* HfNi2Si2 (space group I4/mmm), Zn substituting for Si, 1 in 10: HSE06 DOS within ~0.4 eV of E<sub>F</sub> 0.414 states/eV per atom